Crystal, Symmetry, Functional, Result
RuRh2Ag, No. 156, MACE-MPA-0 (machine-learned potential), c44 55.08 GPa; polycrystalline Poisson's ratio ν (Hill average) 0.316; isotropic aggregate V_P 5.101 km s⁻¹; polycrystalline shear wave velocity 2.645 km s⁻¹; Debye temperature from elastic constants 358.5 K
Be3Mg5S6Se2, No. 156, DFT-r2SCAN, lowest ω_opt(Γ) (< 0 if imaginary) 28.91 cm⁻¹